Calculated properties

| Crystal | Symmetry | System | Theory | Remark | Result |
|---|---|---|---|---|---|
| RhPb2 | I4/mcm, no. 140 | at the r2SCAN equilibrium geometry | LAK | - | resistivity–mean free path product for transport along a, constant-λ approximation 14.1 ×10⁻¹⁶ Ω m²; resistivity–mean free path product for transport along c, constant-λ approximation 19.9 ×10⁻¹⁶ Ω m²; resistivity scaling figure of merit ρλ (constant-λ approximation, from orientation-averaged σ) 15.6 ×10⁻¹⁶ Ω m² |
| parkerite-type Pd3Bi2Se2 | - | structure relaxed with r2SCAN, axes chosen so that a > b > c | PBEsol | - | resistivity scaling figure of merit ρλ (constant-λ approximation, from orientation-averaged σ) 25.5 ×10⁻¹⁶ Ω m² |
| AgTe3 | Im-3m | r2SCAN structure | r2SCAN | without dispersion, so weakly bound layers or chains may lie too far apart; the lattice has imaginary phonons at 295 K in one or more functionals | resistivity–mean free path product, constant-λ approximation 12.1 ×10⁻¹⁶ Ω m² |
| NaPb3 | Pm-3m | r2SCAN structure | LAK | - | resistivity–mean free path product, constant-λ approximation 10.2 ×10⁻¹⁶ Ω m² |
| Pd5InP | P4/mmm, no. 123 | at the r2SCAN equilibrium geometry | HSE06 | - | resistivity–mean free path product for transport along a, constant-λ approximation 37.6 ×10⁻¹⁶ Ω m²; resistivity–mean free path product for transport along c, constant-λ approximation 23.6 ×10⁻¹⁶ Ω m²; resistivity scaling figure of merit ρλ (constant-λ approximation, from orientation-averaged σ) 31.4 ×10⁻¹⁶ Ω m² |
| LaRu2Si2 | I4/mmm, no. 139 | at the r2SCAN equilibrium geometry | LAK | - | resistivity–mean free path product for transport along a, constant-λ approximation 23.9 ×10⁻¹⁶ Ω m²; resistivity–mean free path product for transport along c, constant-λ approximation 10.3 ×10⁻¹⁶ Ω m²; resistivity scaling figure of merit ρλ (constant-λ approximation, from orientation-averaged σ) 16.6 ×10⁻¹⁶ Ω m² |
| Ta3B2 | P4/mbm | r2SCAN structure | PBEsol | - | resistivity–mean free path product for transport along a, constant-λ approximation 17.5 ×10⁻¹⁶ Ω m²; resistivity–mean free path product for transport along c, constant-λ approximation 11.1 ×10⁻¹⁶ Ω m²; resistivity scaling figure of merit ρλ (constant-λ approximation, from orientation-averaged σ) 14.7 ×10⁻¹⁶ Ω m² |
| Ca2Pt2Ge | C2/c, no. 15 | r2SCAN-optimized geometry with lattice parameters b < c < a | PBEsol | - | resistivity scaling figure of merit ρλ (constant-λ approximation, from orientation-averaged σ) 19.4 ×10⁻¹⁶ Ω m² |